Computed values

Q: What does r2SCAN+rVV10 give for a slab model of the orthorhombic Pca21 HfO2 (001) surface (free-standing, 6 cation layers) (polar axis c, with 2 × (O added as a peroxide) on each face per 26 Å² cell, faces named by its polarization as cut) (remark: not checked against measurements; the film left that phase as it relaxed, and what it became depends on the search)?
A: The average bond length d_avg of O coordinated to 3 metal atoms at the surface with positive polarization charge is 2.04 Å, the mean Bader charge of 3-coordinate oxygen at the positively polarised face is -1.27 e, the average bond length d_avg of O coordinated to 4 metal atoms at the surface with positive polarization charge is 2.23 Å, the mean Bader charge of 4-coordinate oxygen at the positively polarised face is -1.36 e, the mean bond length of peroxide O bound to 1 cation (at the polarization's positive face) is 2.01 Å and the mean Bader charge of peroxide O bound to 1 cation (at the polarization's positive face) is -0.52 e.

Q: What does r2SCAN+rVV10 give for a slab model of the orthorhombic Pca21 Hf0.5Zr0.5O2 (100) surface (free-standing, 6 cation layers) (peroxide-forming O adatoms at a coverage of 2 per 26 Å² on each side, polar axis along [001], Hf and Zr on alternating planes) (remark: not checked against measurements)?
A: The average bond length d_avg of O coordinated to 3 metal atoms at the surface with positive polarization charge is 2.09 Å, the mean Bader charge of 3-coordinate oxygen at the positively polarised face is -1.31 e, the average bond length d_avg of O coordinated to 4 metal atoms at the surface with positive polarization charge is 2.23 Å, the mean Bader charge of 4-coordinate oxygen at the positively polarised face is -1.35 e, the mean bond length of peroxide O bound to 1 cation (at the polarization's positive face) is 2.01 Å and the mean Bader charge of peroxide O bound to 1 cation (at the polarization's positive face) is -0.48 e.